Calculations on Ba2CaB2S6 in C2/m with r2SCAN yield a unit cell dimension a of 11.56 Å, a b of 6.581 Å and a cell parameter along the c axis of 8.012 Å.